- La3YIn4 (space group P4/mmm), Cd substituting for In (8-fold site), 1 in 16: r2SCAN energy of substitution 0.44 eV